With LDA, we obtain for ordered BeSe$_{0.75}$S$_{0.25}$ [P$\bar{4}$3m, no. 215] (biaxially strained by -3% in the (111) plane, cell otherwise fixed) (remark: doubtful; without LO-TO splitting) a top optical phonon of 706 cm-1. Calculations on BaZrInSi$_2$ [Cmmm, no. 65] with PET-OMat-S (machine-learned potential) (remark: without LO-TO splitting) yield a top optical phonon of 422 cm-1.